With rev-vdW-DF2//r2SCAN+rVV10, we obtain for the reaction O-SiH(NMe2)2* + H2O → O-Si(NMe2)2(OH)* + H2 (co-reactant's ligand exchange; following O-H* + SiH(NMe2)3 → O-SiH(NMe2)2* + HNMe2; the grafted Si is bonded to one O of the surface) on α-cristobalite SiO2(101) at a hydroxyl coverage of 4.9 nm⁻² (one OH per silanol Si) (periodic cell with a 1.63 nm² cross section) (remark: r2SCAN+rVV10 missed its lab check on barriers; a higher saddle may lie on the way) a ΔE‡ relative to the adsorbed reactants of 1.63 eV, an energy of the transition state with respect to the infinitely separated reactants of 0.99 eV and a reverse barrier from the adsorbed products of 1.52 eV.